DFT results

RPBE//r²SCAN+rVV10 predicts that the etch step (*N)2SiF2 + CHF3(g) → (*N)SiF3 + *N(CHF2) (CHF3 breaking the Si-N back bond; once the site has reacted with 1 HF; the site also has a dative bond to *NH2) on β-Si3N4(0001) (F: 6.0 nm⁻², NH: 6.0 nm⁻²) (simulation box with 1.50 nm² in-plane area) (remark: not checked against measurements; other bonds change too) has a ΔE_rxn (separated reactants → product, best site found) of 1.43 eV.
r²SCAN on r²SCAN+rVV10 geometries gives the reaction Te-O + NH3 → Te-NH2 + H-O of one molecule with one Te-O bond in amorphous TeO2 (at one 1.84 Å bond picked for a low transition state, with the attacked Te bonded to 4 O, and the leaving O to 1 Te) (remark: barely checked against measurements; a learned potential made the glass; probably about 0.2 eV too low, to judge by coupled cluster on molecules; the attacked bond doesn't fully break) a transition state energy E_TS (referenced to the free gas and pristine glass) of 1.24 eV and an E_TS − E(lowest state of the molecule beside the bond) of 0.83 eV.
r²SCAN ΔSCF predicts that Ga on Si's site next to N on C's site in 4H-SiC (P63mc) (4H polytype, charge 0, on the Si site with 4 C at 1.89 to 1.90 Å and the C site with 4 Si at 1.88 to 1.90 Å, atom: N with 3 Si at 1.85 Å and 1 Ga at 2.09 Å, part of the defect) (remark: such values missed their lab check) has a N 1s core-level shift with respect to N_C in the +1 charge state of -0.94 eV, a N 1s initial-state CLS vs. N_C (q = +1) of -0.97 eV and a N 1s XPS shift due to final-state effects (referenced to nitrogen substituting for carbon in the +1 charge state) of 0.03 eV.
r²SCAN molecular dynamics predicts that the As recoil in indium gallium arsenide (InGaAs2) (CuAu-ordered zinc blende structure, bonded to 2 Ga and 2 In, 144-atom cell at 0 K, kicked along [1 -0.15 -0.7], 42° from pointing at a bonded neighbour, on a line that passes 1.1 Å from the As atom 4.2 Å ahead, one trajectory after a recoil of 15.7 eV) has a PKA kinetic energy at t = 61.71 fs of 4.60 eV, a PKA kinetic energy at t = 89.68 fs of 2.14 eV, a PKA kinetic energy at t = 133.34 fs of 0.53 eV, a PKA kinetic energy at t = 200.84 fs of 0.69 eV, a PKA kinetic energy at t = 304.04 fs of 0.38 eV and a PKA kinetic energy at t = 451.29 fs of 0.19 eV.
HSE06-D3(BJ)//r²SCAN+rVV10 gives the reaction O-TiCl3* + H2O → O-TiCl2(OH)* + HCl (co-reactant's ligand exchange; following O-H* + TiCl4 → O-TiCl3* + HCl; the grafted Ti is bonded to two O of the surface) on monoclinic HfO2(-111) bearing 2.3 terminal OH and 2.3 bridging OH per nm² (hydroxylated) (simulation box cross-sectional area: 1.31 nm2) (remark: r2SCAN+rVV10 missed its lab check on barriers; a higher saddle may lie on the way; the barrier may be largely the molecule's release from another site; the path ends above the lowest product, and the step's own rise may be far lower; the products lie above the transition state; the saddle covers only part of the step) an overall kinetic barrier (largest E_later − E_earlier over all pairs of states, counting desorption) of 1.77 eV.
rev-vdW-DF2//r²SCAN+rVV10 predicts that the etch step *TiF2 + *O + HF(g) + H2O(g) → *TiF2-F + *O-H + H2O(g) (HF splitting its H-F bond over TiF2 and O, with H2O as the proton's relay) on F-terminated rutile TiO2(110) with terminal and bridging fluorine densities of 5.2 and 5.2 nm⁻², respectively (reactant geometry around one Ti of the site: r(Ti-O) = 1.86, 1.90, 1.90, 2.02 Å, r(Ti-F) = 1.97, 1.97 Å, in-plane cell area 1.15 nm²) (remark: not checked against measurements; sensitive to the slab's thickness; the surface is metastable, as it has a lower form) has an E_ads of both molecules together before reaction (negative if bound) of -0.73 eV and a net reaction energy including product desorption, relative to the separated reactants of 0.61 eV.
harmonic transition-state theory on RPBE//rev-vdW-DF2 gives the elementary step TaBr5* → TaBr4* + Br* on the Br-precovered (6.5 per nm²) Si-terminated TaSi2(10-12) surface (slab area 1.53 × 10⁻¹⁴ cm² per cell) (remark: only an estimate, as no saddle converged; may be too fast, as any rise to the separated fragments isn't counted; the reactant is unbound in this method, so this means little) a log10 k_fwd (s⁻¹) at 200 °C of -4.2, a log10 k_fwd (s⁻¹) at 300 °C of -1.3 and a log10 k_fwd (s⁻¹) at 400 °C of 0.8.
rev-vdW-DF2 predicts that the band of the bend of CH bonded to two C (the 3rd highest in wavenumber of 9 such; 2 modes per cell) at the reacting site after the step Si-H* + SiPh(OMe)3 → Si-SiPh(OMe)2* + MeOH on Si(100)-(2×1), with one H on each dimer atom (1.2 nm² cell) (remark: not checked against measurements; the product may have lower forms) has an integrated IR absorption intensity per cell, polarised along the surface normal of 0.2 km/mol.
r²SCAN predicts that Be-substituted Ge (Fd-3m, dopant site fraction 3.12%, dopant density 1.4×10²¹ cm⁻³) (periodically doped with neutral impurities, r2SCAN cell parameters from before doping) has an average relative lattice constant change expected on relaxing the supercell of -0.508 % and a linear lattice strain per unit dopant concentration of -3.72 Å^3.
r²SCAN predicts that an O atom (bonded to 1 In and 2 Ga; 2.87 Å from the defect) at interstitial H (charge +1; as a hydroxyl; nearest metals Ga at 2.2 Å, Ga at 2.4 Å, Ga at 2.7 Å, Ga at 2.7 Å and Ga at 2.8 Å) in a-InGaO (In:Ga = 1:2) (remark: not checked against measurements; a learned potential made the glass; includes a lasting rearrangement of the glass; without the cell's charged background, about 0.2 eV higher per unit of positive charge; with the core hole its sign may differ) has a ΔE_B(O 1s, initial state) with respect to the pristine-film O average of -0.20 eV and an O 1s BE shift (initial state only, same atom, defective minus pristine) of 0.31 eV.
r²SCAN+rVV10 gives N adatom on the bare α-Al2O3(1-102) surface (0.82 adsorbates per nm²) (remark: not checked against measurements) an adsorption energy, negative when adsorption is favourable of -0.84 eV and an E_ads (vs. ½ N2) of 3.95 eV.
r²SCAN+rVV10 gives a surface Ru atom (bonded to 9 Ru, and to Mo of the adsorbate; 1.1 Å below the adsorbate-free surface's top heavy atom) beside intact adsorbed Mo(C6H6)2 on Ru(0001), with a quarter layer of O in hcp hollows (2×2) (coverage 0.99 per nm²) (remark: partly dissociated, with a bond stretched by over 18%; at best metastable, as a reacted form is lower; a bond of the surface opens) a minimum Ru–Ru bond length of 2.54 Å, an upper end of the Ru–Ru bond-length range of 2.93 Å and a r(Ru_surf–Mo_ads) of 2.26 Å.
RPBE gives O diffusion along the Ir(111)/β-Si3N4(0001) coincidence interface (surface cell ratio 25:3, misorientation 30°, ε1 = 3.2% and ε2 = 3.2% in Si3N4) (remark: the same calculation in r2SCAN missed its lab check; an idealized interface) a relative energy of substitutional O, referenced to the most stable O state there of 0.00 eV.
HSE06 + one-dimensional multiphonon theory gives substitutional Cr on the Hf site (CrHf) in HZO (Pc, No. 7) (spin state with total moment 3 μB for defect charge -1 and 4 μB for defect charge -2) (remark: such values missed their lab check badly, and real capture can be far faster) a direct NMP electron capture cross section, 300 K, charge state -1 of 6.8e-17 cm², a direct NMP electron capture cross section, 150 K, charge state -1 of 2.3e-17 cm², a direct NMP electron capture cross section, 450 K, charge state -1 of 1e-16 cm², a direct multiphonon rate coefficient for electron capture at room temperature into the defect with initial charge q = -1 of 5.9e-10 cm³/s and an activation energy of the electron capture cross-section near 300 K, charge state -1 of 0.03 eV.
r²SCAN+rVV10 with PBEsol's Born charges and ε∞ predicts that NaCl-type MgO supercell (16 f.u.) with 2 Sc substituting for Mg and 2 N substituting for O (lowest arrangement found, stress-free, space group Fmmm, pseudocubic axes a ≤ b ≤ c, single domain at 0 K and fixed strain) (remark: not checked against measurements; r2SCAN+rVV10 misses the rise in permittivity seen in real (Be,Mg)O films) has a large-signal permittivity along c over ±1 MV/cm of 12.3, a field-induced polarization at 1 MV/cm along the c axis of 1.00 μC cm⁻² and a c-axis energy storage density (ESD) at 1 MV/cm of 0.50 J/cm³.
HSE predicts that substitutional Cl on the P site (ClP) in indium aluminum phosphide (InAl3P4) (P-43m, No. 215) (atomically ordered alloy) has a nearest-neighbour Cl–Al distance, charge state +2 of 2.62 Å, a Δr(Cl) from the lattice site, q = +2 of 0.05 Å, a nearest-neighbour Cl–Al distance, charge state 0 of 2.31 Å and a Δr(Cl) from the lattice site, q = 0 of 1.04 Å.
harmonic transition-state theory on r²SCAN+rVV10//rev-vdW-DF2 predicts that the reaction SiHI3* → SiHI2* + I* on Ni-terminated δ-Ni2Si(100) (axes b < a < c) precovered with 15.3 Si per nm² (slab area 1.05 × 10⁻¹⁴ cm² per cell) (remark: the same calculation in rev-vdW-DF2 missed its lab check on clean surfaces' barriers) has a log10 k_fwd (s⁻¹) at 200 °C of 7.9, a log10 k_fwd (s⁻¹) at 300 °C of 8.7, a log10 k_fwd (s⁻¹) at 400 °C of 9.3, a 300 °C reverse rate constant per site at unit coverages, log10(k/s⁻¹) of -0.5 and a log10 of the reaction probability per gas-surface collision at 300 °C of -2.5.
ωB97X-D3(BJ) gives the vapor-phase conversion of Ti(CH3)Cl3 and SiH(CH3)3 into TiH(CH3)Cl2 and SiCl(CH3)3 by exchange of ligands an activation entropy ΔS‡ at 298 K and 1 bar for the singlet pathway from isolated reactants of -177.9 J/(mol K) and a ZPE correction to the singlet barrier height measured from the isolated reactants of 6.0 kJ mol⁻¹.
B3LYP-D4/C-PCM predicts that the intermediate in the aqueous cleavage of the Si-Si bond of Si(SiH3)(OH)2-SiH3 (a cluster model of silicon) by HF (4 further explicit waters, etchant at 1 mol/L, associative path; at this point: adduct) has a Si–Si_LG distance (LG: leaving group) of 2.359 Å, a length of the new Si-F bond of 1.789 Å and an angle between the newly formed bond and the leaving-group bond of 87 degrees.
r²SCAN ΔSCF on r²SCAN+rVV10 geometries gives a Hf atom (in C4H12HfN2; bonded to 2 N, and to N of the surface) of the adsorbed product of the step Hf(NMe2)3* → Hf(NMe2)2* + NMe2* (earlier: Hf(NMe2)4 dissociates at its bond to NMe2) on bare, unpassivated (100) TiN (adsorbate coverage of 0.86 per nm²) (remark: not checked against measurements; the program warned about the relaxation's electronic state; the product may have lower forms; less sure for a transition metal in a compound) a ΔBE Hf 4f7/2 + φ (ref. Hf bonded to 4 N in gaseous Hf(NMe2)4, φ of the adsorbate-free surface) of -2.70 eV, an initial-state part of the Hf 4f7/2 shift (relative to Hf bonded to 4 N in gaseous Hf(NMe2)4, after adding the adsorbate-free surface's work function) of 0.00 eV and a final-state (screening) part of the Hf 4f7/2 shift (relative to Hf bonded to 4 N in gaseous Hf(NMe2)4, after adding the adsorbate-free surface's work function) of -2.70 eV.
RPBE//rev-vdW-DF2 predicts that the reaction SiH3Cl* → SiH3* + Cl* on Si-terminated IrSi(011) (axes b < a < c) precovered with 4.4 PF3 per nm² (1.57 nm² cell) (remark: only an estimate, as no saddle converged) has an E_TS − E(gas-phase reactant) of 1.71 eV.
ωB97M-V//r²SCAN+rVV10 predicts that the reaction O-H* + Ga(NMe2)3 → O-Ga(NMe2)2* + HNMe2 (first ligand exchange) on β-Ga2O3(010), hydroxylated, terminal OH 5.8 nm⁻², bridging OH 5.8 nm⁻² (slab model with a 1.37 nm² lateral cell) (remark: not checked against measurements; a surface atom is also pulled from its site; other bonds change too) has an overall reaction energy, from separated reactants to separated products of -1.74 eV and an energy cost of desorbing the gaseous product from the surface of 0.17 eV.
r²SCAN gives a Ga atom (bonded to 4 O; 3.93 Å from the defect) at interstitial H (charge -1; as a hydroxyl; nearest metals Ga at 2.5 Å, Ga at 2.8 Å, Ga at 2.8 Å, Ga at 2.8 Å and Zn at 3.2 Å) in a-GaZnO (Ga:Zn = 5:1) (remark: such values missed their lab check; a learned potential made the glass; metals trap two of the electrons) a quadrupole interaction constant C_Q of the ⁷¹Ga nucleus of 16.6 MHz and a quadrupolar asymmetry parameter η_Q of 0.62.
r²SCAN+rVV10 gives the etch step CCl4(g) → CCl3 (near the surface, with no covalent bond to it) + Cl (on 1 Sn), where the CCl3 is held as a cation (CCl4 breaking its C-Cl bond) on rutile-structured SnO2 (110) surface without adsorbates (simulation box with 1.29 nm² in-plane area) (remark: sensitive to the slab's thickness) a chlorine–carbon separation in the transition state for the bond that breaks of 2.67 Å.